{"compound": "CuNiTi6", "space_group": "#123", "method": "PET-OMat-S (machine-learned potential)", "average volume per atom [Å³/atom]": 15.5}
{"compound": "S4VW", "space_group": "#8", "system": "isolated sheet, 1 layer", "method": "LDA", "near-Fermi-level density of states (DOS, window half-width ≈ 0.2 eV) [states/eV per atom]": 0.499}